Computed values

* rhombohedral LiMg3V3O7 [R3]: r2SCAN meta-GGA flatness of the Wulff construction 1, particle elongation (Gibbs–Wulff construction) 1.01
* trigonal Sc24Mg8B32F3 [P3m1]: r2SCAN meta-GGA flatness of the Wulff construction 3.14, fractional area of the dominant set of symmetry-equivalent faces on the Wulff polyhedron 54 %, Wulff-averaged surface energy 1.07 J/m^2, formation energy of a 5-nanometer particle -0.737 eV atom⁻¹, Wulff shape sphericity Ψ 0.75
* BaSr9Be4Ti2N12 [P4/nmm]: r2SCAN meta-GGA flatness of the Wulff construction 1.48, fractional area of the dominant set of symmetry-equivalent faces on the Wulff polyhedron 41 %, Wulff-averaged surface energy 0.71 J/m^2, formation energy of a 5-nanometer particle -1.032 eV atom⁻¹, Wulff shape sphericity Ψ 0.82
* wadeite-type K2HfSi3O9: r2SCAN meta-GGA flatness of the Wulff construction 1